* orthorhombic MoCo₂Ir in Cmcm, #63: r2SCAN field gradient Vzz (Ir) -3.73 ×10²¹ V/m², field gradient's asymmetry (Ir) 0.02, quadrupole coupling size (Ir) 73.5 MHz, highest NQR line (Ir) 36.8 MHz
* tetragonal Nb₂FeRh₉ in P4/mmm, #123: r²SCAN+SOC magnetic anisotropy constant -0.13 MJ/m³, magnetic anisotropy energy -0.14 meV per magnetic atom